rutile MoO2 (P42/mnm), +1.2% shear strain between [110] and [001]
functional: PBEsol
min. optical phonon freq. at Γ (imag. as negative): 145.6 cm-1